[HSE06] Pt2MgO6 in P-31m: theoretical gap of one spin = 3.71 eV
[r²SCAN] U3CaRb4O12 in Im-3m: energy above hull = 0.0 meV/atom, cohesive energy = 5.83 eV/atom, density = 6.55 g/cm³, formation energy with spin-orbit coupling = -3.082 eV/atom
[r²SCAN] Pd7InP2 in I4/mmm: interband ε2 (3 eV) = 11, interband ε2 (5 eV) = 7.0
[r2SCAN+rVV10] BaGdCuTeSe2 in Cmcm: distance to the next valence band of its spin = 0.08 eV